[HSE06 on r2SCAN geometries] GaP [P63mc], wurtzite structure, in tension along [0001], other stresses relaxed (remark: the same calculation in r2SCAN missed its lab check): ideal tensile strength (estimated at r2SCAN's peak strain) = 16.5 GPa
[RPBE] the Σ51 (117)[1-10] symmetric tilt grain boundary in fcc Cu, pulled along its normal at 0 K with the lateral lattice held, 48-site bicrystal 2.5 Å across at its narrowest with boundaries 12 Å apart, 450 eV cutoff (remark: not checked against measurements; usually a few % past an instability): ideal tensile strength (the highest normal stress) = 13.1 GPa